Simulation summary

MgCo₄Sn₆ [I4̄2m], (001) surface, 4.7 Å thick layer | SevenNet-l3i5 (machine-learned potential) | surface formation energy 0.71 J m-2
Zr₅GeN₈ [I4̄] | r2SCAN meta-GGA | mean atomic volume 11.3 Å³ per atom
Zn4NiP7 [P1], middle pair | HSE06 hybrid DFT (remark: doubtful: it includes the strain energy of another functional's geometry) | binding energy E_b of the defect pair (negative for attraction) -1.055 eV
ordered Cd₀.₄Zn₀.₆Se [Cm], Fe(Zn) (site 1 of 2), 1/9 substitution | OFR2 | theoretical widest DOS gap near the Fermi level E_F 0.418 eV | theoretical electronic gap between occupied and empty levels 0.418 eV
NaRhS₂ [P3̄m1] | HSE06 hybrid DFT | theoretical band gap 2.13 eV
ScPd₂In₂ [P3̄m1], (0001) surface, 10.9 Å thick layer | DFT (PBEsol) | density of states within about 0.2 eV of the Fermi energy 0.337 states/eV per atom
Ta₄NbV₃C₈ [Pmm2], Ge(C) (site 4 of 6), 1/16 substitution | DFT (PBEsol) | energy of substitution 3.93 eV
Na₂TiO₃ [C2/c], (001) surface, 7.5 Å thick layer | HSE06 hybrid DFT | theoretical minimum direct band gap 4.877 eV
HfW₃Mo₄N₈ [Pm] | HSE12 | density of states within about 0.4 eV of the Fermi energy 0.246 states/eV per atom
CsKCd2P2 [P-3m1], neutral Cs-on-K antisite, 24-atom cell, from the pure elements | TM (remark: doubtful: it includes the strain energy of another functional's geometry) | defect formation energy 0.18 eV
La₅Ir₂ [C2/c], (001) surface, 7.3 Å thick layer | DFT (PBEsol) | surface formation energy 1.00 J m-2
Hf₃Zr₃NiSb₂ [P31m], neutral Va(Sb), cell size N_atoms = 27 | PBEsol+DMFT | largest persistent d-electron local moment in the paramagnet 0.048 μ_B | highest instantaneous on-site magnetic moment of the d electrons 1.075 μ_B
Ag₃BiSe₄ [C2/m], Sb(Se) (next to 4 Ag and 2 Bi), 1/16 substitution | r2SCAN meta-GGA | density of states within about 0.4 eV of the Fermi energy 0.381 states/eV per atom
AlB2 [P6/mmm], Hf substituting for Al, 1 in 18 | DFT (PBEsol) (remark: doubtful) | energy of substitution -1.81 eV
MgHf₃N [Cmcm], As(N), x_As = 16.7% | SOGGA11 | density of states within about 0.4 eV of the Fermi energy 0.549 states/eV per atom
Tl2TeCl2Br4 [C2/m] | r2SCAN meta-GGA | orientationally averaged effective hole mass (harmonic average) 2.593 m_0
Ti₂MnIn [P4/mmm], (110) surface, 8.5 Å thick layer | HISS | theoretical band gap 0.00 eV
PtSnMoS₆ [P312] | HSE12s | theoretical band gap 0.28 eV
LaAu₂Ag₂ [I4/mmm], (100) surface, 8.0 Å thick layer | HSE06 hybrid DFT | theoretical band gap 0.00 eV
BaCa2Mg [P4mm], (110) surface, 5.8 Å film | r2SCAN meta-GGA | surface formation energy 0.44 J m-2
Rb₂PdH₄ [P4₂/mnm], (100) surface, 8.7 Å thick layer | HISS | VBM depth below vacuum 5.61 eV
Hf₆PdIn₂ [P6̄2m], neutral In(Hf) (13-fold site), 27-atom host supercell, chemical potentials taken from the elemental phases | DFT-LDA (remark: doubtful: it includes the strain energy of another functional's geometry) | defect formation energy 0.16 eV
ordered Sr₃In₀.₅Al₀.₅ [I4/mmm], (100) surface, 14.3 Å thick layer | HSE06 hybrid DFT (remark: doubtful) | density of states within about 0.2 eV of the Fermi energy 0.617 states/eV per atom
Te3As4 [R-3m] | HSE12 (remark: doubtful) | density of states within about 0.4 eV of the Fermi energy 0.167 states/eV per atom